pristine W(110), ordered monolayer of the thiol C6H5F9S (R-SH → RS* + ½ H2, R = 1H,1H,2H,2H-perfluorohexyl), packing density 2.36 molecules/nm², 1 per supercell / rev-vdW-DF2 (remark: this kind of calculation missed its lab check; such changes were mostly too negative) / change in work function on coating: -1.06 eV
gaseous Rh(acac)(chd), name: (acetylacetonato)(1,3-cyclohexadiene)rhodium / ωB97M-V//ωB97X-D3(BJ) / Rh 4d share of the orbital emptied by vertical ionization: 84 % / Rh 5s share of the orbital emptied by vertical ionization: 7 % / root-mean-square radius of the orbital emptied by vertical ionization: 1.2 Å
Mg2Rh in I4/mmm, after r2SCAN structural relaxation / PBEsol + Boltzmann transport with a constant mean free path (remark: the same calculation in r2SCAN missed its lab check) / apparent carrier density from the size of the mean Hall coefficient at 295 K: 3.88 ×10²² cm⁻³ / Hall mobility at 295 K per nm of mean free path: 1.22 cm²/(V s)
dissociative electron ionisation of an isolated IrCl2Br molecule into IrClBr⁺, atomic chlorine and 2 outgoing electrons / ωB97M-V//ωB97X-D3(BJ) (remark: not checked against measurements; a ground state's spin is unsure) / thermochemical threshold energy at 0 K: 12.32 eV